Simulation summary

## NbTaY2O8 (space group #5), (100) biaxial strain, ε = -0.75%
MACE-MPA-0 (machine-learned potential) results
mean atomic volume: 12.6 Å³/atom